Q: What does r²SCAN give for rutile rhodium dioxide (remark: the magnetic order is undecided)?
A: The magnetic moment is 0.24 μB/atom.

Q: What does r²SCAN+rVV10 give for MoTiBC (space group Cmcm, #63)?
A: The magnetic moment is 0.00 μB/atom.

Q: What does r²SCAN give for CsTlWO4 (space group C2/m)?
A: The magnetic moment is 0.00 μB/atom.

Task: estimate the r²SCAN+rVV10 result for PdNaH4 (space group Cmmm, #65).
Answer: magnetic moment 0.00 μB/atom